Pb2CdUO6 (P21/c) was studied in r2SCAN meta-GGA, where its elastic constant C46 equals -0.9 GPa.
Sc5SbSe5 (C2/m, monoclinic) was studied in r2SCAN meta-GGA, where its average Bader volume of Sc equals 11.3 Å^3, its average Bader volume of Sb equals 35.1 Å^3 and its average Bader volume of Se equals 32.2 Å^3.
Cu3Au12In (P4/mmm, tetragonal) was studied in r2SCAN meta-GGA, where its K0 equals 147 GPa.
K2MgUS4 (P2/m, monoclinic) was studied in r2SCAN+rVV10, where its theoretical minimum direct band gap equals 0.67 eV and its theoretical band-gap energy (incl. SOC) equals 0.32 eV.
Ba2Pd3In4Sn (P-4m2, tetragonal) was studied in r2SCAN meta-GGA, where its electron occupation of the 5p subshell per barium atom equals 5.9, its band center ε_5p − EF of occupied Ba states equals -13.71 eV, its electron occupation of the 4d subshell per palladium atom equals 9.4, its band center ε_4d − EF of occupied Pd states equals -2.81 eV, its electron occupation of the 5s subshell per indium atom equals 1.3 and its band center ε_5s − EF of occupied In states equals -5.45 eV.
Within r2SCAN meta-GGA, RbZn2F6 (P-31m, trigonal) is found to have a magnetic moment per atom of 0.11 μB/atom.
Within r2SCAN+rVV10 shifted to the HSE06 gap, C30H32N6O2 (P-1) is found to have an energy at which direct absorption first reaches 1 per micrometre of 3.90 eV, a theoretical E_onset − Eg of 0.06 eV, an energy at which direct absorption first reaches 10 per micrometre of 4.18 eV, an optical absorption coefficient for vertical transitions at a wavelength of 589 nm of 0.00 per μm and an ideal solar cell efficiency for a 0.5 μm thick absorber with direct absorption only of 0.1 %.
BaCuFeF7 (C2, monoclinic) was studied in r2SCAN+U, where its electron occupation of the 2p subshell per fluorine atom equals 5.7 and its VBM-referenced center of mass of the occupied F 2p partial DOS equals -2.93 eV.